DFT results

Within r2SCAN meta-GGA, Rb2CdSnO4 (space group I-4) is found to have a largest coupling of a shear thickness vibration of 44.4 %.

half-Heusler TaRuSb was studied in r2SCAN meta-GGA, where its largest coupling of a shear thickness vibration equals 6.0 %, its largest transverse coefficient e31,f of a clamped film equals 1.38 C/m² and its largest harvesting figure e31,f²/ε equals 7.1 GPa.